| Crystal | Symmetry | Case | Theory | Remark | Result |
|---|---|---|---|---|---|
| bare Ru(0001) surface | - | tetrakis(dimethylamido)hafnium adsorbed on a full inhibitor layer of ethanethiol (bound by EtSH → C2H5S* + ½ H2; 6.3 per nm²), 1.57 nm² surface unit cell, gas-phase pressure of 10 Pa | transition-state theory on r²SCAN+rVV10 | not checked against measurements; with estimated vibrations | log10 of the equilibrium fractional coverage by the intact molecule at 250 °C, ignoring reactions -9.5 |
| reaction Sc(Cp)* → Sc(cyclo[CCHCHCHCH])* + H* on Al/Sc-terminated Al3Sc(111) | - | - | rev-vdW-DF2 | this method puts whole depositions too far uphill | surface reaction energy ΔE, each adsorbate in its own cell 0.12 eV |
| cubic boron nitride (BN) | F-43m | As_B center | DD-RSH-CAM | - | zero-phonon line energy E_ZPL for capture of a hole by the defect with charge +1 4.52 eV; relaxation energy E_rel (hole capture, initial charge +1) 1.45 eV; average vibrational quantum for hole capture by a center of charge +1 98 meV; lower bound on the Huang–Rhys factor S for hole capture in charge state +1 14.9; classical nonradiative hole-trapping barrier (defect charge +1 before capture) 1.61 eV; peak emission energy Eem for hole capture at charge +1 (if radiative) 3.06 eV |
| the aqueous cleavage of the Si-O bond of SiF3-OSi(OH)F2 (a cluster model of SiO2) by F⁻ | - | 3 further explicit waters, etchant at 1 mol/L, associative path | LC-ωPBE-D3(BJ)/SMD//B3LYP-D4 | this method missed its lab check | free energy of the pre-reaction complex with respect to the isolated reactants at 25 °C 12.2 kJ mol⁻¹; relative free energy ΔG of the adduct IM1 at 25 °C (separated reactants taken as zero) -36.9 kJ mol⁻¹; relative Gibbs energy of TS2 (Si-F formation and H transfer, 25 °C, separated reactants = 0) 7.7 kJ mol⁻¹; Gibbs free energy of the second intermediate (adduct) relative to the separated reactants at 25 °C 0.7 kJ mol⁻¹; ΔG(INT3, adduct) vs. separated reactants at 25 °C -15.5 kJ mol⁻¹; free energy of the product complex with respect to the isolated reactants at 25 °C -38.8 kJ mol⁻¹ |
| clean (001) surface of silicon with 2×1 periodicity | - | reaction SiH3Cl(g) → SiH3* + Cl* (dissociative adsorption; the two halves go to facing atoms of two dimer rows) at whichever two nearby dimer atoms give the lowest path (bare Si and bare Si), 2.36 nm² slab cell | rev-vdW-DF2//r²SCAN+rVV10 | not checked against measurements; a state with two lone dangling bonds may have a lower, spin-polarized form | energy change on going from the separated reactants to the product -1.69 eV |
| gaseous RuHCl2⁺ | - | triplet, cation of: dichlorohydridoruthenium | ωB97X-D3(BJ) | - | Ru–H distance 1.535 angstrom; ruthenium–chlorine distance (centre to ligand) 2.093 angstrom; θ(Cl–Ru–Cl) 114 °; ∠Cl–Ru–H 91 ° |
| gaseous Ge(iPr)Cl3⁻ | - | doublet, anion of: trichloro(isopropyl)germane | ωB97X-D3(BJ) | - | germanium–carbon distance (centre to ligand) 1.988 angstrom; shortest Ge–Cl bond length (central atom to ligand) 2.233 angstrom; largest Ge–Cl separation between centre and ligand 2.393 angstrom; smallest angle subtended at germanium by its carbon and chlorine neighbours 95 °; largest ∠C–Ge–Cl 102 °; Cl-Ge-Cl bond angle (min.) 101 ° |
| orthorhombic nickel monosilicide (NiSi) | Pnma | MnP-type phase, cell edges b < a < c, stretched along [100] with zero transverse and shear stresses | r2SCAN | this method missed its lab check; not well converged with the k-mesh, so an early peak may not be real; the crystal gives way abruptly | ideal tensile strength (first maximum of the true stress) 5.26 GPa |